Relaxed structures from a DFT study of Cr on Si's site at the threading edge (a-type) dislocation in SiC (P63mc)

They can include metastable forms and reference structures, such as a clean host or a free molecule. Learned potentials proposed many of the starting structures, and made any amorphous part.

The defect in the dipole's cell (C240CrSi239, charge -3, net moment 3 μB), relaxed in r2SCAN:
480
Lattice="13.9724 -16.1839 0.0157 16.7774 16.1839 -0.0009 0 0 10.0766" pbc="T T T"
Si 7.483 -5.971 0.007
Si 19.749 -5.745 0.028
Si 22.865 -5.728 0.027
Si 3.007 -3.268 0.009
Si 8.904 -3.333 0.017
Si 11.852 -3.197 0.008
Si 18.038 -3.047 0.014
Si 24.542 -3.032 0.036
Si 9.952 -0.526 0.008
Si 26.486 -0.394 0.03
Si 29.589 -0.437 0.015
Si 4.04 2.109 0.002
Si 7.655 2.084 0.026
Si 12.03 10.414 0.001
Si 16.804 13.047 0.002
Si 13.728 13.085 0.004
Si 21.281 -2.884 0.098
Si 4.814 -0.773 0.077
Si 7.123 -0.812 0.119
Si 19.176 -0.259 0.088
Si 23.306 -0.276 0.109
C 16.868 2.393 1.845
C 22.637 2.547 1.834
C 19.738 2.59 1.809
C 14.834 -13.963 1.898
C 13.494 -11.271 1.897
C 16.619 -11.312 1.906
C 10.435 -11.234 1.888
C 9 -8.582 1.883
C 12.039 -8.6 1.892
C 15.113 -8.589 1.901
C 18.225 -8.58 1.909
C 21.329 -8.55 1.912
C 7.481 -6.002 1.879
C 10.505 -5.962 1.888
C 13.528 -5.905 1.896
C 16.612 -5.852 1.902
C 19.732 -5.76 1.924
C 22.879 -5.74 1.92
C 5.955 -3.46 1.865
C 8.914 -3.37 1.889
C 3.018 -3.262 1.891
C 11.854 -3.227 1.895
C 14.882 -3.17 1.896
C 18.003 -3.065 1.906
C 24.572 -3.051 1.926
C 7.315 -0.772 1.933
C 4.678 -0.677 1.925
C 10.044 -0.552 1.883
C 1.834 -0.493 1.877
C 12.976 -0.46 1.883
C 15.978 -0.397 1.881
C 26.533 -0.403 1.913
C 29.589 -0.443 1.901
C 18.99 -0.153 1.934
C 23.476 -0.197 1.938
C 4.08 2.107 1.885
C 7.504 2.053 1.905
C 10.79 2.214 1.879
C 13.894 2.295 1.872
C 25.515 2.346 1.884
C 28.516 2.258 1.893
C 5.816 4.806 1.893
C 8.979 4.879 1.899
C 12.108 4.974 1.885
C 15.164 5.035 1.872
C 18.16 5.11 1.86
C 21.185 5.146 1.865
C 24.205 5.052 1.872
C 10.465 7.674 1.894
C 13.561 7.701 1.884
C 16.61 7.719 1.876
C 19.649 7.697 1.873
C 22.723 7.657 1.874
C 21.197 10.223 1.877
C 18.172 10.333 1.882
C 12.041 10.397 1.894
C 15.131 10.379 1.886
C 16.81 13.032 1.889
C 13.748 13.066 1.894
C 21.267 -2.964 1.967
Si 13.202 -14.858 2.528
Si 11.918 -12.157 2.524
Si 15.012 -12.183 2.524
Si 10.501 -9.482 2.524
Si 13.563 -9.492 2.526
Si 16.666 -9.497 2.527
Si 19.787 -9.518 2.527
Si 8.999 -6.85 2.525
Si 5.945 -6.813 2.522
Si 12.03 -6.834 2.526
Si 15.093 -6.785 2.526
Si 18.208 -6.726 2.532
Si 21.313 -6.676 2.534
Si 7.454 -4.284 2.524
Si 4.45 -4.24 2.523
Si 10.423 -4.211 2.529
Si 13.412 -4.117 2.524
Si 16.508 -4.035 2.527
Si 26.098 -3.986 2.541
Si 19.719 -3.853 2.549
Si 5.99 -1.751 2.536
Si 8.739 -1.625 2.539
Si 3.195 -1.499 2.538
Si 11.578 -1.439 2.519
Si 14.565 -1.376 2.514
Si 17.658 -1.264 2.521
Si 24.839 -1.257 2.548
Si 27.989 -1.339 2.535
Si 5.646 0.994 2.481
Si 9.308 1.171 2.503
Si 2.354 1.259 2.506
Si 12.455 1.315 2.505
Si 15.494 1.38 2.5
Si 26.92 1.365 2.527
Si 18.42 1.532 2.482
Si 23.952 1.477 2.516
Si 21.17 1.728 2.512
Si 4.2 3.917 2.501
Si 7.421 3.88 2.51
Si 10.599 4.013 2.505
Si 13.69 4.083 2.504
Si 16.709 4.148 2.497
Si 25.657 4.091 2.519
Si 22.668 4.242 2.512
Si 19.688 4.277 2.499
Si 8.926 6.717 2.516
Si 12.032 6.778 2.513
Si 15.1 6.807 2.51
Si 18.129 6.838 2.509
Si 21.18 6.85 2.515
Si 24.235 6.774 2.518
Si 19.663 9.419 2.519
Si 10.457 9.509 2.519
Si 13.573 9.491 2.517
Si 16.634 9.472 2.517
Si 18.263 12.083 2.523
Si 15.242 12.152 2.52
Si 17.059 14.807 2.518
Si 22.867 -3.855 2.553
Cr 21.021 -0.666 3.151
C 21.141 1.603 4.298
C 13.246 -14.864 4.427
C 11.938 -12.166 4.421
C 15.026 -12.185 4.424
C 10.504 -9.495 4.415
C 13.569 -9.5 4.422
C 16.668 -9.495 4.429
C 19.789 -9.532 4.436
C 8.998 -6.868 4.408
C 12.027 -6.851 4.417
C 5.942 -6.826 4.402
C 15.085 -6.797 4.427
C 18.207 -6.729 4.44
C 21.319 -6.693 4.445
C 4.453 -4.261 4.394
C 7.454 -4.318 4.397
C 10.419 -4.245 4.411
C 13.39 -4.139 4.419
C 16.484 -4.056 4.432
C 26.151 -4.015 4.443
C 5.998 -1.812 4.353
C 8.772 -1.714 4.409
C 3.238 -1.521 4.411
C 11.545 -1.473 4.412
C 14.507 -1.403 4.409
C 28.06 -1.358 4.431
C 17.546 -1.304 4.404
C 24.992 -1.31 4.439
C 5.531 1.081 4.404
C 9.333 1.189 4.401
C 2.372 1.265 4.415
C 12.412 1.303 4.409
C 15.429 1.361 4.4
C 24.001 1.432 4.413
C 26.976 1.351 4.423
C 18.334 1.537 4.371
C 7.408 3.83 4.417
C 4.194 3.933 4.41
C 10.589 4.008 4.409
C 13.67 4.069 4.405
C 16.686 4.14 4.395
C 25.667 4.071 4.415
C 22.666 4.198 4.391
C 19.677 4.253 4.38
C 8.92 6.698 4.419
C 12.033 6.765 4.413
C 15.098 6.797 4.405
C 18.127 6.828 4.394
C 21.178 6.835 4.393
C 24.232 6.759 4.403
C 19.665 9.408 4.398
C 10.479 9.476 4.426
C 13.59 9.476 4.415
C 16.644 9.463 4.405
C 15.276 12.138 4.413
C 18.284 12.07 4.403
C 17.112 14.79 4.413
C 22.973 -3.957 4.464
C 19.713 -3.849 4.464
C 22.014 -1.278 4.577
Si 18.975 -0.189 4.885
Si 14.855 -13.971 5.046
Si 10.437 -11.256 5.044
Si 13.504 -11.281 5.044
Si 16.628 -11.311 5.039
Si 8.994 -8.6 5.042
Si 12.038 -8.612 5.044
Si 15.114 -8.594 5.044
Si 18.233 -8.58 5.047
Si 21.329 -8.556 5.048
Si 7.475 -6.018 5.044
Si 10.497 -5.978 5.045
Si 13.518 -5.915 5.044
Si 16.607 -5.856 5.048
Si 5.967 -3.473 5.049
Si 3.049 -3.272 5.037
Si 11.825 -3.244 5.04
Si 14.854 -3.178 5.038
Si 17.984 -3.056 5.048
Si 4.799 -0.68 5.008
Si 12.918 -0.477 5.039
Si 15.93 -0.42 5.027
Si 7.506 1.881 5.028
Si 4.065 2.121 5.015
Si 10.781 2.205 5.022
Si 28.54 2.241 5.048
Si 13.867 2.27 5.028
Si 16.837 2.365 5.027
Si 22.596 2.424 5.005
Si 19.737 2.497 4.995
Si 5.824 4.782 5.026
Si 8.961 4.839 5.021
Si 12.098 4.958 5.026
Si 15.156 5.016 5.026
Si 24.194 5.015 5.036
Si 18.159 5.081 5.023
Si 21.18 5.102 5.019
Si 22.716 7.638 5.036
Si 10.466 7.654 5.032
Si 13.564 7.688 5.032
Si 16.615 7.704 5.03
Si 19.652 7.681 5.031
Si 21.2 10.215 5.039
Si 18.185 10.324 5.034
Si 12.058 10.381 5.039
Si 15.147 10.369 5.036
Si 16.846 13.023 5.037
Si 13.788 13.057 5.038
Si 22.9 -5.767 5.057
Si 19.751 -5.734 5.055
Si 8.898 -3.408 5.051
Si 24.63 -3.074 5.062
Si 21.434 -2.957 5.094
Si 7.323 -0.878 5.1
Si 9.977 -0.57 5.05
Si 1.912 -0.501 5.056
Si 29.65 -0.454 5.055
Si 26.597 -0.422 5.051
Si 23.543 -0.33 5.058
Si 25.523 2.295 5.051
C 18.962 -0.327 6.831
C 14.855 -13.966 6.941
C 13.5 -11.269 6.934
C 16.621 -11.308 6.936
C 10.44 -11.241 6.93
C 9.003 -8.575 6.922
C 12.038 -8.594 6.931
C 15.112 -8.588 6.938
C 18.232 -8.585 6.946
C 21.331 -8.557 6.949
C 7.481 -5.996 6.919
C 10.493 -5.946 6.927
C 13.519 -5.899 6.934
C 16.611 -5.854 6.945
C 5.946 -3.499 6.911
C 3.033 -3.279 6.908
C 8.864 -3.35 6.921
C 11.815 -3.22 6.926
C 14.861 -3.169 6.931
C 17.998 -3.077 6.949
C 5.118 -0.79 6.89
C 6.763 -0.84 6.941
C 9.81 -0.553 6.936
C 2.027 -0.509 6.939
C 12.879 -0.469 6.926
C 15.919 -0.419 6.917
C 26.605 -0.414 6.945
C 29.675 -0.449 6.944
C 23.583 -0.323 6.947
C 4.089 2.114 6.925
C 7.585 2.066 6.933
C 10.808 2.224 6.923
C 13.888 2.287 6.919
C 16.879 2.349 6.911
C 25.527 2.309 6.934
C 28.54 2.251 6.938
C 22.634 2.542 6.875
C 19.758 2.562 6.869
C 5.828 4.786 6.93
C 8.995 4.888 6.919
C 12.115 4.98 6.919
C 15.171 5.027 6.914
C 18.165 5.11 6.9
C 24.207 5.06 6.913
C 21.184 5.171 6.888
C 10.468 7.675 6.93
C 13.567 7.702 6.923
C 16.614 7.723 6.914
C 19.646 7.709 6.907
C 22.722 7.673 6.912
C 21.193 10.225 6.913
C 18.178 10.338 6.915
C 12.047 10.396 6.935
C 15.141 10.385 6.924
C 16.84 13.034 6.921
C 13.77 13.068 6.93
C 19.747 -5.753 6.957
C 22.875 -5.742 6.962
C 24.588 -3.06 6.964
C 21.302 -2.893 6.995
Si 4.575 -2.49 7.55
Si 17.342 0.565 7.53
Si 20.125 0.867 7.521
Si 9.124 3.073 7.544
Si 12.29 3.185 7.549
Si 15.338 3.243 7.548
Si 24.128 3.324 7.547
Si 18.267 3.369 7.532
Si 21.198 3.468 7.529
Si 10.52 5.852 7.549
Si 13.619 5.912 7.549
Si 16.648 5.966 7.546
Si 19.662 5.988 7.547
Si 16.514 -13.112 7.567
Si 13.35 -13.048 7.568
Si 11.988 -10.365 7.564
Si 15.079 -10.389 7.564
Si 18.228 -10.439 7.565
Si 8.962 -10.311 7.561
Si 7.486 -7.709 7.562
Si 10.519 -7.699 7.564
Si 13.566 -7.687 7.564
Si 16.662 -7.672 7.567
Si 19.775 -7.615 7.572
Si 22.873 -7.589 7.576
Si 5.953 -5.176 7.564
Si 8.96 -5.089 7.569
Si 11.966 -5.001 7.562
Si 15.025 -4.964 7.563
Si 18.134 -4.886 7.57
Si 24.476 -4.86 7.581
Si 21.302 -4.773 7.6
Si 7.33 -2.537 7.577
Si 10.242 -2.329 7.562
Si 13.26 -2.257 7.557
Si 16.336 -2.201 7.559
Si 26.241 -2.186 7.579
Si 19.512 -2.06 7.559
Si 23.059 -2.067 7.605
Si 3.752 0.336 7.565
Si 8.07 0.319 7.591
Si 0.554 0.445 7.56
Si 11.238 0.445 7.56
Si 14.313 0.505 7.554
Si 25.165 0.545 7.593
Si 28.204 0.481 7.576
Si 22.345 0.848 7.555
Si 5.841 2.911 7.558
Si 27.071 3.178 7.569
Si 7.388 5.763 7.551
Si 22.713 5.955 7.553
Si 21.186 8.513 7.556
Si 12.016 8.596 7.556
Si 15.096 8.611 7.553
Si 18.141 8.592 7.552
Si 19.724 11.162 7.556
Si 13.625 11.288 7.558
Si 16.698 11.265 7.555
Si 18.418 13.903 7.556
Si 15.371 13.962 7.557
C 8.956 -10.3 9.443
C 7.491 -7.692 9.442
C 5.958 -5.147 9.439
C 4.521 -2.479 9.435
C 7.402 -2.517 9.447
C 3.563 0.367 9.437
C 8.296 0.368 9.448
C 11.35 0.471 9.443
C 14.397 0.528 9.444
C 17.459 0.6 9.429
C 20.411 0.888 9.419
C 22.04 0.869 9.436
C 12.329 3.207 9.445
C 15.372 3.271 9.43
C 24.106 3.34 9.417
C 18.299 3.391 9.398
C 21.206 3.533 9.394
C 13.631 5.929 9.444
C 16.658 5.98 9.432
C 19.664 6.015 9.426
C 22.721 5.982 9.43
C 21.192 8.529 9.438
C 15.094 8.622 9.446
C 18.137 8.604 9.44
C 19.71 11.169 9.446
C 16.681 11.275 9.449
C 18.368 13.915 9.448
C 14.432 -15.724 9.461
C 16.481 -13.101 9.469
C 13.317 -13.034 9.462
C 11.978 -10.354 9.456
C 15.069 -10.381 9.466
C 18.225 -10.44 9.473
C 10.524 -7.691 9.452
C 13.568 -7.678 9.461
C 16.664 -7.668 9.469
C 19.771 -7.613 9.478
C 22.873 -7.587 9.48
C 8.98 -5.08 9.452
C 11.984 -4.987 9.458
C 15.041 -4.953 9.462
C 18.145 -4.879 9.473
C 24.462 -4.85 9.482
C 21.301 -4.779 9.499
C 10.298 -2.309 9.453
C 13.309 -2.241 9.455
C 16.38 -2.187 9.46
C 26.195 -2.178 9.48
C 19.559 -2.053 9.491
C 22.999 -2.068 9.518
C 28.126 0.495 9.467
C 25.038 0.569 9.475
C 5.838 2.877 9.461
C 9.161 3.1 9.457
C 27.041 3.197 9.452
C 7.388 5.766 9.459
C 10.532 5.868 9.455
C 12.014 8.607 9.455
C 13.608 11.298 9.455
C 15.325 13.97 9.453
Si 16.946 2.366 10.046
Si 19.82 2.565 10.036
Si 14.809 -13.961 10.085
Si 13.481 -11.262 10.084
Si 16.607 -11.305 10.085
Si 10.42 -11.231 10.082
Si 8.997 -8.566 10.081
Si 12.035 -8.585 10.082
Si 15.112 -8.578 10.084
Si 18.232 -8.579 10.087
Si 21.33 -8.548 10.091
Si 10.504 -5.936 10.084
Si 13.533 -5.883 10.082
Si 16.625 -5.837 10.085
Si 5.955 -3.43 10.078
Si 14.9 -3.145 10.082
Si 1.904 -0.495 10.07
Si 12.97 -0.447 10.075
Si 16.035 -0.388 10.074
Si 10.86 2.237 10.069
Si 13.947 2.303 10.064
Si 25.466 2.324 10.084
Si 28.487 2.26 10.086
Si 22.579 2.545 10.056
Si 5.829 4.784 10.069
Si 9.011 4.902 10.075
Si 12.134 4.992 10.068
Si 15.191 5.039 10.062
Si 18.187 5.113 10.06
Si 24.19 5.059 10.072
Si 21.188 5.19 10.071
Si 10.47 7.688 10.074
Si 13.567 7.714 10.07
Si 16.617 7.728 10.069
Si 19.65 7.723 10.073
Si 22.726 7.685 10.076
Si 21.199 10.248 10.08
Si 18.168 10.344 10.076
Si 15.126 10.395 10.074

The defect in the dipole's cell (C240CrSi239, charge +2), relaxed in r2SCAN:
480
Lattice="13.9724 -16.1839 0.0157 16.7774 16.1839 -0.0009 0 0 10.0766" pbc="T T T"
Si 3.013 -3.261 0.003
Si 11.865 -3.207 0.007
Si 9.964 -0.533 0.006
Si 12.975 -0.45 0.007
Si 16.029 -0.387 0.015
Si 7.634 2.07 0.015
Si 10.851 2.238 0.004
Si 13.936 2.311 0.005
Si 9.002 4.904 0.004
Si 12.128 4.996 0.003
Si 4.824 -0.753 0.058
Si 19.17 -0.243 0.072
C 5.973 -3.462 1.841
C 7.392 -1.005 1.786
C 14.815 -13.955 1.899
C 10.413 -11.256 1.887
C 13.482 -11.272 1.897
C 16.609 -11.293 1.908
C 8.99 -8.605 1.879
C 12.035 -8.612 1.89
C 15.113 -8.581 1.901
C 18.234 -8.564 1.909
C 21.331 -8.544 1.911
C 7.486 -6.013 1.869
C 10.513 -5.984 1.881
C 13.536 -5.905 1.895
C 16.627 -5.837 1.901
C 22.901 -5.76 1.905
C 19.766 -5.723 1.913
C 8.94 -3.414 1.868
C 3.043 -3.237 1.886
C 11.868 -3.228 1.896
C 14.902 -3.164 1.899
C 24.619 -3.079 1.903
C 18.04 -3.035 1.906
C 21.392 -2.948 1.886
C 4.732 -0.617 1.93
C 1.854 -0.48 1.873
C 10.062 -0.541 1.896
C 12.996 -0.458 1.893
C 16.014 -0.388 1.903
C 26.532 -0.414 1.896
C 29.596 -0.441 1.896
C 23.437 -0.318 1.886
C 19.04 -0.085 1.927
C 7.471 1.955 1.905
C 4.031 2.147 1.892
C 10.78 2.211 1.896
C 13.886 2.299 1.889
C 25.459 2.3 1.881
C 28.492 2.251 1.892
C 16.852 2.413 1.87
C 22.498 2.453 1.876
C 19.76 2.581 1.861
C 5.811 4.801 1.897
C 8.961 4.855 1.904
C 12.1 4.971 1.896
C 15.158 5.042 1.886
C 24.169 5.01 1.875
C 18.164 5.108 1.877
C 21.178 5.145 1.871
C 22.722 7.649 1.872
C 10.465 7.662 1.895
C 13.563 7.699 1.889
C 16.616 7.722 1.883
C 19.654 7.7 1.876
C 21.208 10.226 1.869
C 18.186 10.344 1.881
C 12.057 10.384 1.888
C 15.143 10.38 1.885
C 16.827 13.038 1.885
C 13.769 13.062 1.886
Si 13.189 -14.855 2.528
Si 11.906 -12.161 2.524
Si 15 -12.173 2.527
Si 10.493 -9.497 2.522
Si 13.561 -9.493 2.526
Si 16.662 -9.48 2.528
Si 19.788 -9.509 2.53
Si 9.002 -6.871 2.518
Si 5.949 -6.822 2.517
Si 12.038 -6.849 2.523
Si 15.099 -6.781 2.526
Si 18.218 -6.71 2.529
Si 21.328 -6.68 2.532
Si 7.466 -4.305 2.51
Si 4.455 -4.243 2.511
Si 10.454 -4.245 2.518
Si 13.428 -4.122 2.525
Si 16.524 -4.026 2.527
Si 26.147 -4.01 2.532
Si 22.982 -3.943 2.537
Si 19.728 -3.848 2.537
Si 5.983 -1.765 2.516
Si 8.829 -1.699 2.522
Si 3.217 -1.472 2.537
Si 11.606 -1.444 2.527
Si 14.588 -1.378 2.517
Si 24.924 -1.306 2.534
Si 28.008 -1.347 2.53
Si 17.718 -1.232 2.514
Si 5.508 1.098 2.51
Si 9.32 1.167 2.522
Si 2.323 1.276 2.512
Si 12.45 1.316 2.518
Si 15.482 1.393 2.514
Si 26.903 1.357 2.525
Si 23.881 1.455 2.519
Si 18.402 1.569 2.488
Si 7.402 3.861 2.513
Si 4.176 3.95 2.509
Si 10.592 4.014 2.516
Si 13.684 4.093 2.518
Si 25.63 4.069 2.517
Si 16.701 4.174 2.512
Si 22.619 4.189 2.508
Si 19.698 4.276 2.514
Si 8.921 6.712 2.52
Si 24.222 6.749 2.515
Si 12.036 6.776 2.52
Si 15.104 6.817 2.519
Si 18.134 6.845 2.517
Si 21.181 6.851 2.518
Si 19.669 9.423 2.518
Si 10.483 9.488 2.518
Si 13.592 9.485 2.518
Si 16.647 9.478 2.519
Si 15.265 12.149 2.518
Si 18.28 12.094 2.52
Si 17.071 14.81 2.516
Si 21.906 -1.266 2.603
Cr 21.027 1.252 2.585
C 5.978 -1.834 4.323
C 21.125 1.682 4.296
C 13.247 -14.862 4.426
C 11.933 -12.17 4.419
C 15.026 -12.181 4.425
C 10.503 -9.505 4.413
C 13.572 -9.5 4.421
C 16.672 -9.486 4.43
C 19.79 -9.523 4.438
C 9.004 -6.877 4.401
C 12.035 -6.856 4.413
C 5.945 -6.829 4.396
C 15.095 -6.79 4.426
C 18.22 -6.714 4.435
C 21.329 -6.688 4.439
C 4.452 -4.267 4.38
C 7.463 -4.325 4.384
C 10.436 -4.253 4.399
C 13.402 -4.137 4.419
C 16.501 -4.043 4.431
C 26.167 -4.017 4.433
C 22.978 -3.937 4.448
C 19.734 -3.825 4.443
C 8.784 -1.718 4.393
C 3.255 -1.505 4.409
C 11.543 -1.474 4.417
C 14.509 -1.406 4.413
C 28.066 -1.358 4.423
C 17.593 -1.313 4.399
C 24.988 -1.31 4.419
C 21.983 -1.243 4.38
C 5.59 1.094 4.428
C 9.261 1.166 4.43
C 2.387 1.273 4.419
C 12.385 1.304 4.424
C 26.964 1.344 4.417
C 15.411 1.381 4.419
C 23.97 1.42 4.404
C 18.307 1.57 4.41
C 4.194 3.939 4.417
C 7.401 3.855 4.42
C 10.576 4.002 4.42
C 13.661 4.077 4.418
C 25.656 4.057 4.412
C 16.676 4.16 4.412
C 22.655 4.208 4.389
C 19.669 4.27 4.393
C 8.92 6.702 4.422
C 12.031 6.766 4.419
C 15.098 6.805 4.413
C 18.128 6.836 4.401
C 21.177 6.838 4.396
C 24.23 6.751 4.402
C 19.668 9.41 4.395
C 10.485 9.483 4.422
C 13.599 9.477 4.415
C 16.654 9.468 4.406
C 15.291 12.14 4.409
C 18.297 12.079 4.399
C 17.125 14.796 4.411
Si 10.434 -11.263 5.043
Si 13.5 -11.279 5.045
Si 16.619 -11.302 5.045
Si 8.996 -8.61 5.039
Si 12.039 -8.62 5.043
Si 15.114 -8.592 5.045
Si 18.233 -8.573 5.048
Si 7.482 -6.035 5.036
Si 10.505 -5.995 5.041
Si 13.524 -5.92 5.044
Si 16.613 -5.854 5.047
Si 19.765 -5.741 5.048
Si 5.961 -3.516 5.035
Si 8.919 -3.447 5.042
Si 3.056 -3.267 5.032
Si 11.837 -3.252 5.043
Si 14.862 -3.183 5.046
Si 4.806 -0.67 5.009
Si 26.61 -0.422 5.046
Si 23.531 -0.325 5.032
Si 7.48 2.016 5.049
Si 4.066 2.138 5.041
Si 10.75 2.208 5.048
Si 28.54 2.243 5.047
Si 13.834 2.292 5.048
Si 25.519 2.292 5.048
Si 22.618 2.48 5.022
Si 19.709 2.559 5.04
Si 5.807 4.806 5.036
Si 8.965 4.859 5.032
Si 12.09 4.964 5.039
Si 15.142 5.036 5.042
Si 24.195 5.017 5.037
Si 18.148 5.105 5.041
Si 21.177 5.12 5.033
Si 22.718 7.636 5.036
Si 10.47 7.657 5.037
Si 13.565 7.693 5.039
Si 16.616 7.715 5.038
Si 19.652 7.688 5.036
Si 21.202 10.206 5.035
Si 18.193 10.33 5.034
Si 12.073 10.378 5.037
Si 15.157 10.372 5.037
Si 16.857 13.027 5.036
Si 13.807 13.056 5.034
Si 14.856 -13.963 5.05
Si 21.331 -8.555 5.051
Si 22.909 -5.771 5.056
Si 18.003 -3.075 5.054
Si 24.656 -3.081 5.051
Si 21.412 -2.936 5.072
Si 7.311 -1.078 5.128
Si 9.982 -0.567 5.063
Si 1.917 -0.494 5.057
Si 12.906 -0.471 5.052
Si 29.66 -0.45 5.053
Si 15.857 -0.375 5.056
Si 18.607 -0.063 5.139
Si 16.786 2.418 5.065
C 14.854 -13.963 6.943
C 10.431 -11.25 6.929
C 13.496 -11.27 6.934
C 16.618 -11.302 6.939
C 9.001 -8.583 6.919
C 12.038 -8.6 6.929
C 15.113 -8.584 6.938
C 18.233 -8.576 6.947
C 21.332 -8.552 6.95
C 7.487 -6 6.909
C 10.501 -5.955 6.921
C 13.525 -5.899 6.933
C 16.618 -5.848 6.944
C 19.755 -5.742 6.947
C 5.955 -3.498 6.893
C 8.887 -3.362 6.902
C 3.048 -3.269 6.902
C 11.825 -3.224 6.926
C 14.869 -3.165 6.935
C 18.01 -3.069 6.947
C 24.604 -3.066 6.945
C 5.146 -0.776 6.875
C 6.785 -0.81 6.89
C 9.817 -0.556 6.935
C 2.041 -0.502 6.939
C 12.876 -0.468 6.936
C 15.91 -0.406 6.934
C 26.603 -0.421 6.935
C 29.682 -0.449 6.941
C 18.94 -0.305 6.902
C 23.557 -0.339 6.908
C 4.09 2.125 6.937
C 7.579 2.084 6.939
C 10.793 2.226 6.942
C 28.532 2.247 6.935
C 13.874 2.296 6.938
C 25.509 2.299 6.931
C 16.86 2.374 6.943
C 22.616 2.539 6.878
C 19.743 2.577 6.893
C 5.824 4.794 6.936
C 8.989 4.894 6.928
C 12.107 4.984 6.931
C 15.163 5.038 6.929
C 24.198 5.049 6.916
C 18.159 5.12 6.916
C 21.178 5.176 6.897
C 10.469 7.679 6.932
C 13.568 7.706 6.928
C 16.616 7.73 6.92
C 19.647 7.715 6.91
C 22.722 7.672 6.91
C 21.198 10.228 6.907
C 18.187 10.345 6.914
C 12.057 10.395 6.931
C 15.15 10.387 6.924
C 16.853 13.038 6.918
C 13.784 13.066 6.923
C 22.883 -5.738 6.953
C 21.314 -2.87 6.964
Si 7.356 -2.572 7.546
Si 4.586 -2.485 7.542
Si 22.333 0.841 7.533
Si 21.194 3.486 7.548
Si 16.502 -13.101 7.573
Si 13.343 -13.046 7.568
Si 11.982 -10.371 7.564
Si 15.071 -10.385 7.566
Si 18.22 -10.429 7.57
Si 8.956 -10.318 7.562
Si 7.488 -7.716 7.558
Si 10.52 -7.712 7.561
Si 13.564 -7.692 7.564
Si 16.66 -7.671 7.567
Si 19.776 -7.614 7.569
Si 5.959 -5.184 7.554
Si 8.97 -5.11 7.56
Si 11.973 -5.011 7.562
Si 15.027 -4.968 7.565
Si 18.138 -4.889 7.567
Si 24.493 -4.868 7.568
Si 21.315 -4.781 7.571
Si 10.258 -2.338 7.56
Si 13.265 -2.26 7.563
Si 16.335 -2.201 7.567
Si 26.262 -2.193 7.566
Si 19.519 -2.075 7.564
Si 23.083 -2.084 7.565
Si 3.754 0.348 7.564
Si 8.11 0.337 7.568
Si 0.559 0.45 7.559
Si 11.241 0.45 7.571
Si 14.29 0.519 7.575
Si 25.163 0.534 7.564
Si 28.21 0.479 7.569
Si 17.274 0.618 7.595
Si 20.117 0.901 7.552
Si 5.826 2.928 7.572
Si 9.12 3.09 7.563
Si 12.276 3.196 7.566
Si 27.064 3.172 7.567
Si 15.312 3.269 7.574
Si 24.119 3.32 7.558
Si 18.254 3.396 7.565
Si 7.384 5.772 7.557
Si 10.517 5.859 7.558
Si 13.612 5.922 7.561
Si 16.642 5.981 7.561
Si 19.658 6.001 7.558
Si 22.712 5.959 7.558
Si 21.189 8.515 7.555
Si 8.904 8.592 7.557
Si 12.021 8.596 7.557
Si 15.099 8.616 7.558
Si 18.144 8.601 7.556
Si 19.731 11.167 7.553
Si 13.638 11.286 7.554
Si 16.707 11.268 7.554
Si 18.426 13.908 7.554
Si 15.384 13.962 7.553
C 8.942 -10.315 9.443
C 7.49 -7.699 9.437
C 10.52 -7.703 9.448
C 5.964 -5.151 9.427
C 8.987 -5.091 9.439
C 4.532 -2.465 9.431
C 7.414 -2.54 9.398
C 3.571 0.378 9.435
C 8.307 0.368 9.421
C 20.415 0.892 9.431
C 22.041 0.852 9.421
C 24.078 3.317 9.433
C 18.3 3.393 9.429
C 21.199 3.53 9.408
C 16.656 5.983 9.445
C 19.661 6.017 9.434
C 22.715 5.976 9.432
C 21.194 8.528 9.436
C 15.096 8.622 9.45
C 18.14 8.609 9.443
C 19.719 11.177 9.443
C 16.69 11.279 9.448
C 18.378 13.922 9.445
C 15.336 13.97 9.448
C 14.435 -15.721 9.46
C 16.473 -13.091 9.474
C 13.305 -13.037 9.462
C 11.966 -10.363 9.456
C 15.061 -10.377 9.467
C 18.222 -10.432 9.477
C 13.565 -7.679 9.461
C 16.665 -7.662 9.47
C 19.775 -7.601 9.476
C 22.876 -7.586 9.476
C 11.987 -4.991 9.456
C 15.046 -4.951 9.463
C 18.153 -4.87 9.47
C 24.478 -4.86 9.469
C 21.316 -4.776 9.474
C 10.306 -2.31 9.451
C 13.318 -2.241 9.459
C 16.392 -2.18 9.466
C 26.211 -2.188 9.466
C 23.029 -2.088 9.468
C 19.58 -2.05 9.487
C 11.354 0.471 9.453
C 14.399 0.533 9.461
C 25.029 0.544 9.458
C 28.124 0.488 9.461
C 17.453 0.611 9.46
C 5.832 2.879 9.472
C 9.147 3.095 9.475
C 12.319 3.208 9.462
C 27.021 3.181 9.452
C 15.363 3.279 9.452
C 7.384 5.771 9.465
C 10.525 5.865 9.463
C 13.626 5.929 9.455
C 12.017 8.602 9.456
C 13.618 11.294 9.451
Si 14.797 -13.957 10.086
Si 13.472 -11.263 10.084
Si 16.598 -11.293 10.088
Si 10.408 -11.241 10.081
Si 8.993 -8.579 10.078
Si 12.032 -8.594 10.081
Si 15.108 -8.576 10.084
Si 18.231 -8.57 10.087
Si 21.331 -8.543 10.089
Si 7.487 -5.982 10.073
Si 10.51 -5.952 10.077
Si 13.536 -5.889 10.081
Si 16.627 -5.836 10.082
Si 19.756 -5.742 10.087
Si 22.887 -5.74 10.081
Si 5.957 -3.439 10.052
Si 8.92 -3.353 10.068
Si 14.907 -3.149 10.082
Si 24.581 -3.056 10.081
Si 18.046 -3.047 10.082
Si 21.326 -2.914 10.062
Si 7.122 -0.835 10.075
Si 1.905 -0.491 10.065
Si 26.502 -0.408 10.083
Si 29.595 -0.44 10.086
Si 23.348 -0.296 10.076
Si 4.025 2.126 10.073
Si 25.449 2.311 10.077
Si 28.477 2.255 10.083
Si 16.933 2.39 10.072
Si 22.548 2.526 10.083
Si 19.825 2.575 10.079
Si 5.823 4.796 10.073
Si 24.176 5.047 10.077
Si 15.185 5.052 10.078
Si 18.186 5.125 10.078
Si 21.183 5.195 10.079
Si 10.475 7.685 10.075
Si 13.572 7.715 10.076
Si 16.621 7.735 10.076
Si 19.652 7.729 10.076
Si 22.725 7.682 10.075
Si 21.202 10.246 10.072
Si 12.049 10.403 10.071
Si 15.138 10.394 10.074
Si 18.176 10.35 10.075
Si 16.814 13.048 10.075
Si 13.75 13.076 10.072
